Calculated properties

Calculations on the Al_{Zn}–Sn_{Ga} complex in monoclinic GaInO4Zn (space group P2/m, No. 10) (alloy with ordered site occupancy) with PBE0 yield a binding energy of the complex for (Al_{Zn}–Sn_{Ga})²⁺ formed from Al_{Zn}⁺ + Sn_{Ga}⁺ (energy released on pairing) of -0.34 eV.
With r²SCAN, we obtain for the Si_{Sc}–V_{Sc} complex in C-type O3Sc2 a binding energy of the complex for (Si_{Sc}–V_{Sc})²⁻ formed from Si_{Sc}⁺ + V_{Sc}³⁻ (energy released on pairing) of 1.00 eV and a binding energy of the complex for (Si_{Sc}–V_{Sc})⁴⁻ formed from Si_{Sc}⁻ + V_{Sc}³⁻ (energy released on pairing) of -0.07 eV.
Calculations on the Si_{Sb}–V_{Ga} complex in GaSb with HSE06 (remark: Si_Sb–v_Ga can rearrange into a lower defect) yield a binding energy of the complex for (Si_{Sb}–V_{Ga})⁻ formed from Si_{Sb}⁻ + V_{Ga}⁻ + h⁺ (energy released on pairing) of -0.05 eV, a binding energy of the complex for (Si_{Sb}–V_{Ga})²⁻ formed from Si_{Sb}⁻ + V_{Ga}⁻ (energy released on pairing) of -0.29 eV and a binding energy of the complex for (Si_{Sb}–V_{Ga})³⁻ formed from Si_{Sb}⁻ + V_{Ga}²⁻ (energy released on pairing) of -0.62 eV.
With HSE06, we obtain for the Al_{Hf}–Ti_{Hf} complex in orthorhombic HfO2 (space group Pca21, No. 29) (remark: Al_Hf–Ti_Hf(-8) may not be converged; some electrons of Al_Hf–Ti_Hf(-8) may be the host's own) a binding energy of the complex for (Al_{Hf}–Ti_{Hf})⁸⁻ formed from Al_{Hf}⁻ + Ti_{Hf}²⁻ + 5 e⁻ (energy released on pairing) of 0.31 eV.